First-principles data

We ran r2SCAN on r2SCAN+rVV10 geometries on intact adsorbed acetic acid on bare amorphous InGaZnO4 (coverage 0.86 per nm²) (remark: one small patch, and a learned potential made the glass; at best metastable, as a reacted form is lower) and found that its E_vac(with adsorbate) − E_vac(without adsorbate) is -0.52 eV.

When intact adsorbed TiF4 on a-Al2O3 with OH coverage of 7.2 nm⁻² (surface concentration Γ = 0.90 nm⁻²) is calculated with r2SCAN on r2SCAN+rVV10 geometries (remark: one small patch, and a learned potential made the glass; the surface is metastable, as it has a lower form; partly dissociated, with a bond stretched by over 18%; a bond of the surface opens), the E_vac(with adsorbate) − E_vac(without adsorbate) is 0.92 eV.